Computed values

1. SiO2 [P6_522, #179], under uniaxial strain of +1.5% in the [0001] direction, other dimensions fixed: PBEsol strain-induced change in total energy 1.694 meV per atom, stress along the uniaxial loading direction (positive for tension) 2.305 GPa
2. Te-I, under uniaxial strain of +3.6% in the [0001] direction, other dimensions fixed: SevenNet-l3i5+D3(BJ) (machine-learned potential) (remark: doubtful: it relaxed to a cell whose proportions differ from the given one's by over 8%) strain-induced change in total energy 7.199 meV per atom, stress along the uniaxial loading direction (positive for tension) 0.917 GPa
3. WMoS2Se2 [P3m1, #156], (0001) biaxial strain, ε = +2%: GFN1-xTB (tight binding) strain-induced change in total energy 8.497 meV per atom, average in-plane stress (tensile positive) 3.598 GPa
4. 2H-WSe2 [P6_3/mmc, #194], (0001) biaxial strain, ε = +2.4%: LDA strain-induced change in total energy 15.61 meV per atom, average in-plane stress (tensile positive) 5.438 GPa
5. In2PAs [Pmn21], +1% uniaxial strain along [100], other dimensions held: PBE strain-induced change in total energy 0.609 meV per atom, stress along the uniaxial loading direction (positive for tension) 0.921 GPa
6. cubic double perovskite Ba2BiTaO6, uniaxial strain ε = +2% along [001]: PBE strain-induced change in total energy 3.933 meV per atom, stress along the uniaxial loading direction (positive for tension) 3.961 GPa
7. GeSi9 [R3m, #160], (0001) biaxial strain, ε = -2.25%: Tersoff (force field) strain-induced change in total energy 13.93 meV per atom, average in-plane stress (tensile positive) -5.004 GPa
8. In5GaAlN7 [R3m], +2.4% biaxial strain in the (0001) plane: GFN1-xTB (tight binding) strain-induced change in total energy 7.894 meV per atom, average in-plane stress (tensile positive) 3.225 GPa
9. Mg2PtPd [Fm-3m], -1% uniaxial strain along [111]: EAM (force field) strain-induced change in total energy 1.195 meV per atom, stress along the uniaxial loading direction (positive for tension) -2.209 GPa
10. stannite Cu2FeSnS4, under uniaxial strain of +4.5% in the [110] direction, other dimensions fixed: PET-OMat-S (machine-learned potential) strain-induced change in total energy 13.04 meV per atom, stress along the uniaxial loading direction (positive for tension) 4.361 GPa
11. zincblende CdSe [F-43m, #216], uniaxial strain ε = -1% along [110]: PBE strain-induced change in total energy 0.396 meV per atom, stress along the uniaxial loading direction (positive for tension) -0.419 GPa
12. Ge3Si5C4 [Pm], -0.8% biaxial strain in the (100) plane: r2SCAN (remark: doubtful) strain-induced change in total energy 1.236 meV per atom
13. PbSb2O6 [P-31m, #162], (10-10) biaxial strain, ε = +0.8%: PET-OMat-S (machine-learned potential) strain-induced change in total energy 0.905 meV per atom, average in-plane stress (tensile positive) 1.180 GPa
14. Li2BiNbO6 (lithium bismuth niobium oxide) [R3, #146], uniaxial strain ε = +1% along [0001]: PBEsol strain-induced change in total energy 0.513 meV per atom, stress along the uniaxial loading direction (positive for tension) 1.781 GPa
15. BiSbTe3 [P2_1/m, #11], (001) biaxial strain, ε = -1%: LDA strain-induced change in total energy 1.352 meV per atom, average in-plane stress (tensile positive) -0.685 GPa
16. MgZn3O4 (magnesium zinc oxide) [Amm2, #38], uniaxial strain ε = -2% along [010]: PBE strain-induced change in total energy 2.000 meV per atom, stress along the uniaxial loading direction (positive for tension) -2.180 GPa
17. Hf2ZrSSe5 [P3m1, #156], (0001) biaxial strain, ε = +1.5%: PBE+D3(BJ) strain-induced change in total energy 4.557 meV per atom, average in-plane stress (tensile positive) 2.035 GPa
18. Ga3AlN4 (gallium aluminum nitride) [P3m1, #156], (10-10) biaxial strain, ε = +0.5%: PET-OMat-S (machine-learned potential) strain-induced change in total energy 0.684 meV per atom, average in-plane stress (tensile positive) 1.892 GPa
19. B1 ScN, (001) biaxial strain, ε = +1%: SevenNet-l3i5 (machine-learned potential) strain-induced change in total energy 2.865 meV per atom, average in-plane stress (tensile positive) 3.902 GPa
20. Hf2TiNbN4 (hafnium titanium niobium nitride) [R3m, #160], +2% equibiaxial strain in (0001), other strain components zero: PET-OMAD-S (machine-learned potential) strain-induced change in total energy 13.86 meV per atom, average in-plane stress (tensile positive) 10.03 GPa
21. CoPd intermetallic [Pm, #6], under +4.5% shear between [001] and [010]: MEAM (force field) strain-induced change in total energy 6.344 meV per atom, τ 3.460 GPa
22. akimotoite (MgSiO3) [R-3], +3% biaxial strain in the (0001) plane: r2SCAN strain-induced change in total energy 26.55 meV per atom, average in-plane stress (tensile positive) 15.97 GPa
23. Sr2HfRuO6 (strontium hafnium ruthenium oxide) [I4/m, #87], +2% equibiaxial strain in (100), other strain components zero: PBE (remark: doubtful) strain-induced change in total energy 11.76 meV per atom
24. Hf3N2 [R3m], -1.6% biaxial strain in the (10-10) plane: CHGNet 0.3.0 (machine-learned potential) strain-induced change in total energy 4.478 meV per atom, average in-plane stress (tensile positive) -3.277 GPa